Computed values

| Crystal | System | Method | Remark | Result |
|---|---|---|---|---|
| first intermediate in the aqueous oxidation of the Ge-Si bond of Ge(OH)2F-SiH3 (a cluster model of SiGe) by HO2⁻ | 3 further explicit waters, etchant at 1 mol/L, multistep oxidation; at this point: adduct | B3LYP-D4/C-PCM | - | Ge–Si(leaving group) distance 2.395 angstrom |
| dissociation of [In(C3H4N2)(H2O)5]³⁺ into [In(C3H4N2)(OH)(H2O)4]²⁺ and H⁺ in water | ligand, in any protonation state: pyrazole | PBE0-D3(BJ)/SMD//B3LYP-D4 with no outer waters and a literature proton hydration energy | the same calculation in ωB97M-V/SMD missed its lab check; the method's mean absolute error on like measurements is 4.1 log units; a structure keeps a stray imaginary mode | pKa (25 °C) 0.0 |
| hexafluoroacetylacetone (enol) adsorbed on bare monoclinic WO3(001) | molecular adsorption, coverage 0.92 nm⁻² | r²SCAN+rVV10 | - | deformation energy of the substrate 0.25 eV; adsorbate strain energy (distortion/interaction analysis) 0.46 eV; adsorbate-surface interaction energy E_int at the adsorbed geometry -1.76 eV; adsorption energy contribution from nonlocal vdW correlation -0.52 eV |
| Cl⁻ formation from gaseous WCl3(OH) by electron-induced ion-pair dissociation, leaving WCl2(OH)⁺ | - | B2GP-PLYP-D3(BJ)//ωB97X-D3(BJ) | not checked against measurements; a ground state's spin is unsure | reaction threshold energy from thermochemistry at 0 K 7.89 eV |
| (100)-(2×1) Si0.5Ge0.5 with one H on each dimer atom | etch step (*Si)GeF3 + HF(g) → *SiH + GeF4(g) (HF breaking the last Ge-Si back bond; once the site has reacted with 2 HF), site with one Ge atom initially bonded to three F (1.72, 1.74, 1.74 Å) and one Si (2.39 Å), 1.22 nm² surface cell | r²SCAN+rVV10 | not checked against measurements; one random arrangement of the alloy | adsorption energy of the reactant in the initial state, negative when bound -0.42 eV; E_rxn, isolated reactants to isolated products 0.25 eV; ΔE from separated reactants to adsorbed products, prior to desorption -0.10 eV; desorption energy of the volatile product 0.35 eV |
| gas-phase reaction GaEt3(thf) → GaEt3 + THF | thf: tetrahydrofuran | PBE0-D3(BJ) | this method missed its lab check | BDE at 298 K 55.1 kJ/mol; entropy of reaction at 298 K and 1 bar 168 J/(mol K) |
| gas-phase ion-pair formation e⁻ + Zr(NMe2) → Zr⁺ + NMe2⁻ + e⁻ | - | B2GP-PLYP-D3(BJ)//ωB97X-D3(BJ) | not checked against measurements; a ground state's spin is unsure; an atom's spin-orbit lowering may be too small | reaction threshold energy from thermochemistry at 0 K 9.60 eV |
| two-atom system of uncharged Ar and Cr in free space | lowest-energy electronic solution found, classical scattering integral over the repulsive part of the pair potential, Cr impact on Ar at rest, energy as E_lab | scalar-relativistic r²SCAN | not checked against measurements | stopping cross section due to elastic nuclear collisions at 230 eV 373 eV Å²; stopping cross section due to elastic nuclear collisions at 690 eV 639 eV Å²; stopping cross section due to elastic nuclear collisions at 2302 eV 1070 eV Å²; stopping cross section due to elastic nuclear collisions at 6905 eV 1480 eV Å² |
| Ru (0001), bare | reaction Hf(NMe2)4 → C8H23HfN4* + H* (by C-H scission; Hf(NMe2)4 = tetrakis(dimethylamido)hafnium) at a full inhibitor layer of thiophene (bound by thiophene → C4H4S*; 2.5 per nm²), less one molecule per cell,, simulation cell cross-section 1.57 nm² | r²SCAN+rVV10 | - | reacting C···H separation at the transition state 1.54 angstrom; reacting H···Ru separation at the transition state 1.68 angstrom; reacting C···Ru separation at the transition state 2.29 angstrom |
| the gas-phase dissociative ionization e⁻ + Ir(allyl)(CO) → Ir(allyl) + CO⁺ + 2 e⁻ | - | PBE0-D3(BJ)//ωB97X-D3(BJ) | not checked against measurements | reaction threshold energy from thermochemistry at 0 K 16.75 eV |
| dissociative attachment of a free electron to HfS2 (gas phase, products HfS⁻ and S) | - | B2GP-PLYP-D3(BJ)//ωB97X-D3(BJ) | not checked against measurements; spin-contaminated | reaction threshold energy from thermochemistry at 0 K 3.58 eV |
| gaseous WF5(SMe)⁺ | doublet, cation of: pentafluoro(methanethiolato)tungsten | ωB97X-D3(BJ) | - | largest F–W–S bond angle 180 ° |
| AlHCl adspecies on the Al termination of RuAl(100) | - | r²SCAN+rVV10//rev-vdW-DF2 | the same calculation in rev-vdW-DF2 missed its lab check | formation energy referenced to solid aluminum and HCl gas -1.78 eV |
| methylated a-SiO2 (SiOCH model) with 2.8 Si-CH3 and 1.4 OH per nm² | reaction OH* + BuPO3H2 → O2P(OH)Bu* + H2O (BuPO3H2 = butylphosphonic acid), supercell area 1.45 nm², p_gas = 10 Pa | transition-state theory on HSE06-D3(BJ)//r²SCAN+rVV10 | r2SCAN+rVV10 missed its lab check on sticking probabilities; one patch of a glass that a learned potential made; the slab may have a lower form | Arrhenius activation energy E_a with the adsorbed state as initial state, T = 250 °C 0.86 eV; log10(k/s⁻¹) from the adsorbed state at 250 °C 3.5; lg(k_rev/s⁻¹), T = 250 °C 7.4; log10 of the reactive sticking probability at 250 °C -3.9 |
| BPSG with an atomic ratio B:P:Si = 3:2:14 (modeled as Si28B6P4O75) | reaction B-O + HCl → B-Cl + H-O of one molecule with one B-O bond, via the lowest-energy TS located among the bonds studied | PBE0-D3(BJ) on r²SCAN+rVV10 geometries | barely checked against measurements; the glass is a bond-switching model; probably about 0.2 eV too low, to judge by coupled cluster on molecules; the attacked bond doesn't fully break | ΔE‡ relative to the molecule's lowest minimum beside the bond 0.98 eV |
| gaseous LaCl3⁻ | doublet, anion of: lanthanum trichloride | ωB97X-D3(BJ) | - | zero-point energy correction 0.064 eV |